Simulation summary

r2SCAN run on Zn6S5Se in #156, phosphorus dopant on a sulfur site (site 5 of 5), 1 of 20 replaced finished: ΔE_sub = 2.56 eV
LDA run on SiC (silicon carbide) in #119, bismuth dopant on a silicon site, +0.5% biaxial strain in the (001) plane, 1/16 doping (remark: doubtful: it includes the strain energy of another functional's geometry) finished: ΔE_sub = 5.91 eV
rev-vdW-DF2 run on rhombohedral antimony telluride in #166, cadmium dopant on an antimony site, 1 of 14 replaced finished: ΔE_sub = -0.18 eV
optB88-vdW run on TaMoSe4 in #187, tungsten dopant on a molybdenum site, 1 of 4 replaced (remark: doubtful: it includes the strain energy of another functional's geometry) finished: ΔE_sub = 0.34 eV
PBEsol run on CoP3 in Im-3, Pt substituting for Co, 1 in 8 finished: ΔE_sub = 0.67 eV
PBE run on SiZrO4 in #119, tantalum dopant on a zirconium site, at a (001) biaxial strain of -3.6% (ordered structure's axes), site fraction 1/5 finished: ΔE_sub = 3.07 eV
WC run on Hg4Se3Te in P3m1, In substituting for Hg (site 1 of 4), 1 in 16 (remark: doubtful: it includes the strain energy of another functional's geometry) finished: ΔE_sub = -0.26 eV
PBEsol run on Hf3ZrO8 in #25, tantalum dopant on a hafnium site (site 2 of 2), 1 of 6 replaced (remark: doubtful) finished: ΔE_sub = 3.77 eV
RPBE run on InAu2Bi in #187, cadmium dopant on an indium site, 1 of 8 replaced (remark: doubtful: it includes the strain energy of another functional's geometry) finished: ΔE_sub = 0.03 eV
MACE-MPA-0 (machine-learned potential) run on HfZrSi2O8 in #119, bismuth dopant on a silicon site (site 1 of 2), 1 of 6 replaced finished: ΔE_sub = 8.61 eV
PET-OMat-S+D3(BJ) (machine-learned potential) run on Mo2S2SeTe in #156, phosphorus dopant on a selenium site, 1 of 4 replaced finished: ΔE_sub = 1.01 eV
PBE+D3(BJ) run on Li2GeO3 (lithium metagermanate) in #36, silicon dopant on a germanium site, 1 of 6 replaced (remark: doubtful: it includes the strain energy of another functional's geometry) finished: ΔE_sub = -3.37 eV
PET-OMAD-S (machine-learned potential) run on InSb3Te6 in #160, chlorine dopant on a tellurium site (site 2 of 6), 1 of 24 replaced (remark: doubtful: it includes the strain energy of another functional's geometry) finished: ΔE_sub = -0.59 eV
PBE run on rock-salt PbSe in Fm-3m, P substituting for Se, 1 in 16 finished: ΔE_sub = 1.88 eV
PBE run on RuB2-type osmium diboride, molybdenum dopant on an osmium site, 1 of 8 replaced (remark: doubtful: it includes the strain energy of another functional's geometry) finished: ΔE_sub = -0.85 eV
PBEsol run on R8 silicon, aluminum substitutional (site 2 of 2), 1 of 32 replaced finished: ΔE_sub = 0.62 eV
LAK run on fluorite-type niobium dihydride, carbon dopant on a hydrogen site, 1 of 16 replaced (remark: doubtful: it includes the strain energy of another functional's geometry) finished: ΔE_sub = 1.55 eV
PBEsol run on cubic boron arsenide in #216, tin dopant on an arsenic site, 1 of 27 replaced finished: ΔE_sub = 2.19 eV
rev-vdW-DF2 run on Hf2CSi in #31, aluminum dopant on a silicon site, 1 of 8 replaced (remark: doubtful: it includes the strain energy of another functional's geometry) finished: ΔE_sub = 0.98 eV
BLYP run on W2B (ditungsten boride) in #140, titanium dopant on a tungsten site, -2% biaxial strain in the (001) plane, 1/16 doping (remark: doubtful: it includes the strain energy of another functional's geometry) finished: ΔE_sub = -1.18 eV
r2SCAN run on GeSiN2O in #4, aluminum dopant on a silicon site, 1 of 6 replaced (remark: doubtful: it includes the strain energy of another functional's geometry) finished: ΔE_sub = 1.92 eV
RPBE run on TiPN3 in Amm2, O substituting for N (next to 1 P), 1 in 18 (remark: doubtful: it includes the strain energy of another functional's geometry) finished: ΔE_sub = -2.51 eV
PET-OMat-S (machine-learned potential) run on NaLuS2 in R-3m, Bi substituting for S, 1 in 14 finished: ΔE_sub = 4.45 eV
PBE run on Hg2Zn4Se3Te3 in #156, bismuth dopant on a tellurium site (site 2 of 3), 1 of 9 replaced (remark: doubtful: it includes the strain energy of another functional's geometry) finished: ΔE_sub = 1.50 eV